Q: What does r²SCAN+rVV10 give for Sr2AgAuBi2 in P-6m2?
A: The field gradient Vzz (Au) is 28.4 ×10²¹ V/m², the field gradient's asymmetry (Au) is 0.00, the quadrupole coupling size (Au) is 376 MHz and the highest NQR line (Au) is 188 MHz.

Q: What does DFT (r2SCAN) give for FeRhIr in I4mm?
A: The field gradient Vzz (Ir) is 3.97 ×10²¹ V/m² and the field gradient's asymmetry (Ir) is 0.28.

Q: What does r²SCAN+rVV10 give for FrRb2Au3P2 in R-3m?
A: The field gradient Vzz (Au) is -57.0 ×10²¹ V/m², the field gradient's asymmetry (Au) is 0.05, the quadrupole coupling size (Au) is 755 MHz and the highest NQR line (Au) is 377 MHz.

Q: What does r²SCAN+rVV10 give for Rb6AuBr2Cl3 in C2/m?
A: The field gradient Vzz (Au) is 1.60 ×10²¹ V/m², the field gradient's asymmetry (Au) is 0.23, the quadrupole coupling size (Au) is 21.1 MHz and the highest NQR line (Au) is 10.6 MHz.

Q: What does DFT (r2SCAN) give for BaAuIn6 in P4/mmm?
A: The field gradient Vzz (Au) is 4.43 ×10²¹ V/m² and the field gradient's asymmetry (Au) is 0.00.

Task: estimate the DFT (r2SCAN) result for Sc2MgPt4Ga in P4/mmm.
Answer: field gradient Vzz (Pt) -11.8 ×10²¹ V/m² and field gradient's asymmetry (Pt) 0.74

Task: estimate the DFT (r2SCAN) result for CaMgAuAl in C2/m.
Answer: field gradient Vzz (Au) 14.3 ×10²¹ V/m², field gradient's asymmetry (Au) 0.65, quadrupole coupling size (Au) 190 MHz and highest NQR line (Au) 101 MHz

Task: estimate the DFT (r2SCAN) result for SrIrSi in Cmce.
Answer: field gradient Vzz (Ir) 29.2 ×10²¹ V/m² and field gradient's asymmetry (Ir) 0.87

Q: What does DFT (r2SCAN) give for Y3Ir2Ga2 in Pbcm?
A: The field gradient Vzz (Ir) is 35.1 ×10²¹ V/m², the field gradient's asymmetry (Ir) is 0.34, the quadrupole coupling size (Ir) is 692 MHz and the highest NQR line (Ir) is 353 MHz.

Q: What does r²SCAN+U give for AuV2O6 in C2/c?
A: The field gradient Vzz (Au) is 6.88 ×10²¹ V/m², the field gradient's asymmetry (Au) is 0.82, the quadrupole coupling size (Au) is 90.9 MHz and the highest NQR line (Au) is 50.3 MHz.

Task: estimate the DFT (r2SCAN) result for SrCaAu6 in Pm-3.
Answer: field gradient Vzz (Au) -25.7 ×10²¹ V/m², field gradient's asymmetry (Au) 0.06, quadrupole coupling size (Au) 340 MHz and highest NQR line (Au) 170 MHz

Q: What does DFT (r2SCAN) give for ThPtSi in I4_1md?
A: The field gradient Vzz (Pt) is 43.5 ×10²¹ V/m² and the field gradient's asymmetry (Pt) is 0.08.